First-principles data

Calculations on the IrSiTe (001) surface in P2<sub>1</sub>/c, monoclinic (14.5 Å film) with DFT-HSE06 (remark: doubtful) yield a workfunction of 4.61 eV.